Computed values

trigonal Cd2 Hg1 Mg3 Se6 [P3m1]
functional: PBEsol
mean electron effective mass: 0.09 m_e

monoclinic Ga2 Mg1 Se3 Te1 [C2]
functional: r2SCAN
mean electron effective mass: 0.23 m_e